Simulation summary

formula  symmetry  case  functional  remark  surface energy per unit area [J/m^2]
MgIn3As3Te  R3m  (11-26) surface  r2SCAN+rVV10  -  0.7
In2Pd2Ni4N (100)  P4/mmm  spin-restricted  r2SCAN  -  1.4
MgCs2Cl4 (010)  Pnma  -  r2SCAN+rVV10  perhaps lowered by a distortion  0.2
HfO2  Pca21  (100) surface  r2SCAN  -  1.7